Calculated properties

When O replacing N (O_N) (site 2 of 3) in Ca2 Mo1 N3 (P1̄) (sublattice concentration 1/18) is calculated with HSE06 (remark: doubtful), the calculated widest gap near the Fermi level is 1.167 eV. When As replacing P (As_P) in Ca1 P2 Rh2 (I4/mmm) (doped with 10% arsenic) is calculated with r2SCAN, the density of states within about 0.4 eV of the Fermi level is 0.519 states/eV per atom. We ran mBEEF on a (110)-oriented film of Ir1 Mg1 Sc2 (thickness: approx. 9 Å, indexing: ordered cell, substitution: Ru for outermost Ir) (remark: doubtful) and found that its density of states within about 0.2 eV of the Fermi level is 0.833 states/eV per atom. When Au2 In2 Sn1 (P2₁/m) is calculated with PET-OMAD-S (machine-learned potential) (remark: without LO-TO splitting), the highest zone-center phonon frequency is 162 cm⁻¹.